Computed values

GGA-PBE predicts that tetragonal plutonium ruthenium silicide PuRu2Si2 (space group No. 139) has a magnetic moment of 1.04 μB/atom.